## tetragonal CaWO4
MACE-MPA-0 (machine-learned potential) results
bulk modulus: 69 GPa
lab value: bulk modulus 76.5 GPa (scheelite, single crystal, 298 K, adiabatic)